Calculated properties

We ran r²SCAN on Ga3SiCN3 [Pmn21] and found that its density ρ is 5.47 g/cm³, its decomposition energy ΔE_d (compound minus competing phases) is 70 meV per atom and its energy of cohesion is 4.97 eV per atom. We ran optB86b-vdW on PbSe2 [P63mc] and found that its density ρ is 7.59 g/cm³, its decomposition energy ΔE_d (compound minus competing phases) is 283 meV per atom and its N(E_F) is 0.59 per eV per atom. When BaZn2Si2O7 [Cmcm] is calculated with r²SCAN, the density ρ is 4.31 g/cm³, the decomposition energy ΔE_d (compound minus competing phases) is -3 meV per atom and the energy of cohesion is 5.53 eV per atom. We ran r²SCAN on Sr3BiN [Pm-3m] and found that its density ρ is 5.66 g/cm³, its decomposition energy ΔE_d (compound minus competing phases) is -167 meV per atom and its energy of cohesion is 3.56 eV per atom. When MgHg2CdTe4 [I-42m] is calculated with r²SCAN+rVV10, the density ρ is 6.34 g/cm³, the decomposition energy ΔE_d (compound minus competing phases) is 11 meV per atom and the energy of cohesion is 2.29 eV per atom. When Cs8KAu4 [I4/m] is calculated with r²SCAN, the density ρ is 3.55 g/cm³, the decomposition energy ΔE_d (compound minus competing phases) is 27 meV per atom, the energy of cohesion is 1.74 eV per atom and the N(E_F) is 0.79 per eV per atom. When BaSiP2 [I-42d] is calculated with r²SCAN, the density ρ is 3.82 g/cm³, the decomposition energy ΔE_d (compound minus competing phases) is 40 meV per atom and the energy of cohesion is 4.21 eV per atom. When Y3As2Te [Immm] is calculated with r²SCAN+rVV10, the density ρ is 5.82 g/cm³, the decomposition energy ΔE_d (compound minus competing phases) is 28 meV per atom, the energy of cohesion is 5.39 eV per atom and the N(E_F) is 0.28 per eV per atom. When Ba4BiAsO [I4mm] is calculated with r²SCAN, the density ρ is 5.63 g/cm³, the decomposition energy ΔE_d (compound minus competing phases) is -8 meV per atom and the energy of cohesion is 4.05 eV per atom. We ran r²SCAN+rVV10 on Pr2Tb3Ga4 [P21/c] and found that its density ρ is 7.40 g/cm³, its decomposition energy ΔE_d (compound minus competing phases) is -12 meV per atom and its N(E_F) is 0.68 per eV per atom. We ran HSE06 on Tm2MoO6 [C2/c] and found that its density ρ is 8.00 g/cm³ and its decomposition energy ΔE_d (compound minus competing phases) is -13 meV per atom. We ran r²SCAN+rVV10 on MgCdTeSe [R3m] and found that its density ρ is 4.69 g/cm³, its decomposition energy ΔE_d (compound minus competing phases) is 72 meV per atom and its energy of cohesion is 3.01 eV per atom. When La2FeAlO6 [R-3] is calculated with r²SCAN, the density ρ is 6.56 g/cm³, the decomposition energy ΔE_d (compound minus competing phases) is 26 meV per atom and the energy of cohesion is 6.49 eV per atom. When Y4NiAg [F-43m] is calculated with r²SCAN, the density ρ is 5.78 g/cm³, the decomposition energy ΔE_d (compound minus competing phases) is -5 meV per atom, the energy of cohesion is 4.25 eV per atom and the N(E_F) is 0.82 per eV per atom. When CsSb2F7 [C2/c] is calculated with r²SCAN, the density ρ is 4.62 g/cm³, the decomposition energy ΔE_d (compound minus competing phases) is -9 meV per atom and the energy of cohesion is 3.85 eV per atom. When half-Heusler ThNiSn is calculated with r²SCAN+rVV10, the density ρ is 9.74 g/cm³, the decomposition energy ΔE_d (compound minus competing phases) is -93 meV per atom and the energy of cohesion is 5.64 eV per atom. We ran PBEsol on BaAuSb [P6_3/mmc] and found that its density ρ is 8.41 g/cm³, its decomposition energy ΔE_d (compound minus competing phases) is -112 meV per atom and its N(E_F) is 0.07 per eV per atom. We ran r²SCAN+U on Cu2MgO4 [I4_1/amd] and found that its density ρ is 4.57 g/cm³ and its decomposition energy ΔE_d (compound minus competing phases) is 102 meV per atom. We ran r²SCAN on B-type Sc2O3 and found that its density ρ is 4.14 g/cm³, its decomposition energy ΔE_d (compound minus competing phases) is 66 meV per atom and its energy of cohesion is 7.11 eV per atom. In the lab, Sc2O3 (C2/m) shows a density of 4.163 g/cm³ (monoclinic). In the lab, Sc2O3 (Ia-3) shows a cohesive energy of 7.07 eV per atom (heats of formation). When melilite-type Sr2ZnGe2OS6 is calculated with r²SCAN+rVV10, the density ρ is 3.62 g/cm³, the decomposition energy ΔE_d (compound minus competing phases) is -40 meV per atom and the energy of cohesion is 4.38 eV per atom. When it is measured, the density is 3.61 g/cm³ (tetragonal, experimental density). We ran r²SCAN+rVV10 on YBiO3 [R3c] and found that its density ρ is 7.41 g/cm³, its decomposition energy ΔE_d (compound minus competing phases) is 62 meV per atom and its energy of cohesion is 5.68 eV per atom. When HfZr3N4 [R-3m] is calculated with r²SCAN, the density ρ is 8.83 g/cm³, the decomposition energy ΔE_d (compound minus competing phases) is 33 meV per atom, the energy of cohesion is 7.25 eV per atom and the N(E_F) is 0.30 per eV per atom. We ran r²SCAN+rVV10 on spinel Sn3N4 [Fd-3m] and found that its density ρ is 7.47 g/cm³, its decomposition energy ΔE_d (compound minus competing phases) is 8 meV per atom and its energy of cohesion is 4.24 eV per atom. When it is measured, the density is 7.42 g/cm³ (γ, spinel). We ran r²SCAN on LuCd4O(BO3)3 [Cm] and found that its density ρ is 6.42 g/cm³, its decomposition energy ΔE_d (compound minus competing phases) is 0 meV per atom and its energy of cohesion is 5.33 eV per atom. We ran r²SCAN on TaV2C [P4/nmm] and found that its density ρ is 9.72 g/cm³, its decomposition energy ΔE_d (compound minus competing phases) is 73 meV per atom, its energy of cohesion is 6.65 eV per atom and its N(E_F) is 0.56 per eV per atom. When Cd6RhO8 [Fm-3m] is calculated with r²SCAN, the density ρ is 7.45 g/cm³, the decomposition energy ΔE_d (compound minus competing phases) is 30 meV per atom and the energy of cohesion is 3.47 eV per atom. We ran r²SCAN+rVV10 on MgCu2 [Cmcm] and found that its density ρ is 6.21 g/cm³, its decomposition energy ΔE_d (compound minus competing phases) is 102 meV per atom, its energy of cohesion is 3.37 eV per atom and its N(E_F) is 0.26 per eV per atom. Experimentally, MgCu2 (phase not stated) has a density of 5.8317 g/cm³ (single crystal, 80 K). We ran r²SCAN on SmCu4P2 [P4_2/mnm] and found that its density ρ is 7.71 g/cm³, its decomposition energy ΔE_d (compound minus competing phases) is -7 meV per atom and its N(E_F) is 0.26 per eV per atom. We ran r²SCAN+U on pyrophanite (MnTiO3) [R-3] and found that its density ρ is 4.59 g/cm³ and its decomposition energy ΔE_d (compound minus competing phases) is -32 meV per atom. When it is measured, the density is 4.54 g/cm³ (pyrophanite). When olivine Cd2GeO4 is calculated with r²SCAN, the density ρ is 6.22 g/cm³, the decomposition energy ΔE_d (compound minus competing phases) is -33 meV per atom and the energy of cohesion is 4.02 eV per atom. As measured, Cd2GeO4 (Pnma) has a density of 6.4 g/cm³ (olivine, direct density measurement). When SnP4O12 [Pbcn] is calculated with r²SCAN, the density ρ is 3.02 g/cm³, the decomposition energy ΔE_d (compound minus competing phases) is 19 meV per atom and the energy of cohesion is 5.16 eV per atom. We ran r²SCAN on YScAl2C2O2 [R-3m] and found that its density ρ is 4.05 g/cm³, its decomposition energy ΔE_d (compound minus competing phases) is 21 meV per atom and its energy of cohesion is 6.42 eV per atom.